DFT results

skippenite (Bi2Se2Te) (R-3m)
functional: PBE+D3(BJ)
formation enthalpy: -0.31 eV/atom
experiment: formation enthalpy = -128 kJ/mol

In₂Te₃ (Imm2)
functional: r2SCAN+SOC
remark: doubtful: it includes the strain energy of another functional's geometry
formation enthalpy: -0.44 eV/atom
experiment: In2Te3 (F-43m): formation enthalpy = -191.6 kJ/mol (298.15 K)

TiSnS4 (Imma)
functional: optB86b-vdW
remark: doubtful: it includes the strain energy of another functional's geometry
formation enthalpy: -0.94 eV/atom

O1-TiLiS₂
functional: PET-OMat-S (machine-learned potential)
formation enthalpy: -1.44 eV/atom

TaHf₂S₅Se (Cm)
functional: PET-OMat-S (machine-learned potential)
remark: doubtful: it includes the strain energy of another functional's geometry
formation enthalpy: -1.32 eV/atom

fluorite-type In₂Au
functional: PBE+D3(BJ)
remark: doubtful: it includes the strain energy of another functional's geometry
formation enthalpy: -0.22 eV/atom
experiment: formation enthalpy = -18 kcal/mol (298.15 K)

Ga₃TlGe₄Te₄ (Cm)
functional: r2SCAN+D3(BJ)-ATM+SOC
remark: doubtful: it includes the strain energy of another functional's geometry
formation enthalpy: -0.21 eV/atom

ε-InSe
functional: PBE+D3(BJ)
formation enthalpy: -0.47 eV/atom
experiment: InSe (phase not stated): formation enthalpy = -28 kcal/mol (298 K)

Al₃ScYN₅ (Cm)
functional: PBEsol
formation enthalpy: -1.46 eV/atom

ferroelectric orthorhombic ZrO₂
functional: PBE
remark: doubtful: it includes the strain energy of another functional's geometry
formation enthalpy: -3.42 eV/atom
experiment: ZrO2 (phase not stated): formation enthalpy = -1100.8 kJ/mol (298 K)

Sn₂Cu₅Ag (Pmm2)
functional: PBEsol
formation enthalpy: 0.00 eV/atom

ScZrBC₂ (Cmcm)
functional: PET-OMAD-S (machine-learned potential)
formation enthalpy: -0.69 eV/atom

AlInO₃ (Cm)
functional: SevenNet-l3i5 (machine-learned potential)
formation enthalpy: -2.13 eV/atom

GaScO₃ (R3c)
functional: PBEsol
formation enthalpy: -2.75 eV/atom

Ag2CuSn (P21/m)
functional: r2SCAN
formation enthalpy: 0.06 eV/atom

SnGeSi₆O₁₆ (C2/m)
functional: PBEsol
formation enthalpy: -2.42 eV/atom